{"formula": "reaction RhF6(g) + 4 [Al(CH3)2Cl]2(g) + 9/2 H2(g) → RhAl(s) + 4 Al(CH3)Cl2(g) + 3 Al(CH3)F2(g) + 9 CH4(g)", "xc": "RPBE//rev-vdW-DF2", "remark": "this method missed its lab check, putting depositions too far uphill", "electronic reaction energy [eV]": -19.07, "reaction free energy with each gas at 1 bar (200 °C) [eV]": -23.11, "reaction free energy with each gas at 1 bar (300 °C) [eV]": -24.03, "reaction free energy with each gas at 1 bar (400 °C) [eV]": -24.92}
{"formula": "reaction Ru(C2H5)Cp(CO)2(g) + (CH3)3CNH2(g) → Ru(s) + 5 C2H4(g) + HCN(g) + 2 CO(g)", "xc": "RPBE//rev-vdW-DF2", "remark": "this method missed its lab check, putting depositions too far uphill", "electronic reaction energy [eV]": 5.33, "reaction free energy with each gas at 1 bar (200 °C) [eV]": 0.26, "reaction free energy with each gas at 1 bar (300 °C) [eV]": -0.69, "reaction free energy with each gas at 1 bar (400 °C) [eV]": -1.62}
{"formula": "reaction Mo((CH3)3CN)2Cl2(g) + chd(g) → Mo(s) + C6H6(g) + 2 CH3C(CH3)NH(g) + C2H4(g) + 2 HCl(g)", "case": "chd: 1,3-cyclohexadiene", "xc": "rev-vdW-DF2", "remark": "this method missed its lab check, putting depositions too far uphill", "electronic reaction energy [eV]": 3.09, "reaction free energy with each gas at 1 bar (200 °C) [eV]": -0.20, "reaction free energy with each gas at 1 bar (300 °C) [eV]": -0.81, "reaction free energy with each gas at 1 bar (400 °C) [eV]": -1.41}
{"formula": "the reaction Ni(acac)2(g) + 3 H2(g) + 2 SiH4(g) → NiSi2(s) + 5 C2H4(g) + 4 H2O(g)", "case": "acac: acetylacetonate", "xc": "optB88-vdW//rev-vdW-DF2", "remark": "this method missed its lab check, putting depositions too far uphill", "electronic reaction energy [eV]": -0.32, "reaction free energy with each gas at 1 bar (200 °C) [eV]": -2.27, "reaction free energy with each gas at 1 bar (300 °C) [eV]": -2.83, "reaction free energy with each gas at 1 bar (400 °C) [eV]": -3.36}
{"formula": "reaction 3/4 [AlH(CH3)2]2(g) + 1/2 [RhCl3]2(g) → Rh(s) + 3/2 Al(CH3)Cl2(g) + 3/2 CH4(g)", "xc": "rev-vdW-DF2", "remark": "this method missed its lab check, putting depositions too far uphill", "electronic reaction energy [eV]": -5.52, "reaction free energy with each gas at 1 bar (200 °C) [eV]": -6.47, "reaction free energy with each gas at 1 bar (300 °C) [eV]": -6.67, "reaction free energy with each gas at 1 bar (400 °C) [eV]": -6.88}
{"formula": "reaction 2 Ni(EtCp)2(g) + 4 SiHCl3(g) → Ni2Si(s) + 4 EtCpH(g) + 3 SiCl4(g)", "case": "EtCpH: 1-ethylcyclopentadiene", "xc": "RPBE//rev-vdW-DF2", "remark": "this method missed its lab check, putting depositions too far uphill", "electronic reaction energy [eV]": -3.46, "reaction free energy with each gas at 1 bar (200 °C) [eV]": -3.74, "reaction free energy with each gas at 1 bar (300 °C) [eV]": -3.83, "reaction free energy with each gas at 1 bar (400 °C) [eV]": -3.92}
{"formula": "the reaction 2 Al(CH3)2Cl(g) + 1/3 [CuI]3(g) → Cu(s) + Al(CH3)2I(g) + Al(CH3)Cl2(g) + CH3(g)", "xc": "r²SCAN+rVV10//rev-vdW-DF2", "remark": "this method missed its lab check, putting depositions too far uphill", "electronic reaction energy [eV]": 0.70, "reaction free energy with each gas at 1 bar (200 °C) [eV]": 0.26, "reaction free energy with each gas at 1 bar (300 °C) [eV]": 0.18, "reaction free energy with each gas at 1 bar (400 °C) [eV]": 0.11}
{"formula": "TiSi₂(s) formation via TiI₄(g) + 4 SiH₄(g) → TiSi₂(s) + 2 SiI₂(g) + 8 H₂(g)", "xc": "r²SCAN+rVV10//rev-vdW-DF2", "remark": "this method missed its lab check, putting depositions too far uphill", "electronic reaction energy [eV]": 3.10, "reaction free energy with each gas at 1 bar (200 °C) [eV]": 0.02, "reaction free energy with each gas at 1 bar (300 °C) [eV]": -0.56, "reaction free energy with each gas at 1 bar (400 °C) [eV]": -1.15}